Formula	Case	Theory	Rise of the departing fragment at 14.8 fs [Å]	Rise of the departing fragment at 29.8 fs [Å]	Rise of the departing fragment at 46.3 fs [Å]	Rise of the departing fragment at 65.8 fs [Å]	Rise of the departing fragment at 88.3 fs [Å]	Rise of the departing fragment at 116.8 fs [Å]
hydroxylated monoclinic HfO2(-111), with 2.3 terminal OH and 2.3 bridging OH per nm², then modified (OH replaced by Cl: 3.1 per nm²)	recoil ejection of HfCl2 from the surface, kick along the outward normal to the group HfCl2 as a whole with ligands that it shared with its neighbours, which has 5 Hf-O and 3 Cl-Hf bonds to the surface and whose Hf lies 1.83 Å below the highest atom, 1.31 nm² cell at 0 K, one trajectory after a recoil of 18.42 eV, the departing fragment being the kicked atoms with any ligands that hung on them, less any that have broken away	r2SCAN molecular dynamics	0.55	1.04	1.52	2.02	2.51	3.02